First-principles data

DD-PBE0 run on O interstitial defect in amorphous InGaZnO4, at a site where it rests at charge 0 as a peroxide ion, with O bonded to Ga at 1.99 Å, Zn at 2.06 Å, In at 2.30 Å, and O bonded to Zn at 1.99 Å, Zn at 2.20 Å (remark: a learned potential made the glass; not checked against measurements, and a related check on crystals missed; one site in one model) finished: E_CBM - E(2-/0) = 1.72 eV, E(2-/0) - E_VBM = 1.61 eV